{"formula": "bare Ge(100), with buckled dimers (p(2×2))", "case": "surface Ge atom (bonded to 3 Ge, and to C of the adsorbate; 0.5 Å below the adsorbate-free surface's top heavy atom; one of 2 alike) beside intact adsorbed thiophene, coverage 0.78 per nm²", "xc": "r²SCAN+rVV10", "minimum Ge–Ge bond length [Å]": 2.46, "maximum bond distance r_max(Ge–Ge) [Å]": 2.50, "r(Ge_surf–C_ads) [Å]": 2.06}